Calculated properties

AlTiCN in P3m1, #156 by DFT-HSE06 → calculated band gap 0.74 eV
MgHgS2 in P-4m2, #115 by WC → calculated band gap 1.05 eV
rock-salt RbCl in Fm-3m by DFT-PBE → calculated band gap 4.84 eV; vs observed: band gap = 8.2 eV (NaCl type)
GaBAsSb in R3m, #160, (0001) in-plane biaxial strain of +2.4%, no out-of-plane cell relaxation by HSE06@PBE → calculated band gap 1.21 eV
BaHgO2 in R-3m, #166, biaxial ε∥ = -0.5%, (0001) plane by PBE0@PBE → calculated band gap 4.65 eV
diamond (C), biaxial ε∥ = -1.6%, (001) plane by GW (G₀W₀@PBE) → calculated band gap 5.28 eV; vs observed: unstrained C (diamond, Fd-3m): band gap = 5.4 eV (300 K)
Cs2SnBr4Cl2 in I4/mmm, #139 by optB88-vdW → calculated band gap 1.01 eV
NaNSe3 in R-3c, #167 by DFT-r2SCAN → calculated band gap 0.00 eV